Simulation summary

* CrAl3 in I4/mmm, +2% uniaxial strain along [001]: LDA (remark: not the ground state) theoretical bandgap energy 0.0 eV
* Nb4CdCaO12 in C2/m, -1.5% uniaxial strain along [010]: r2SCAN0 theoretical bandgap energy 5.9 eV
* Ni6Al5Pb in Cmmm: PBEsol bulk modulus K 157 GPa
* Zn3MgSe4 in P-43m: PET-OMAD-S (machine-learned potential) bulk modulus K 57 GPa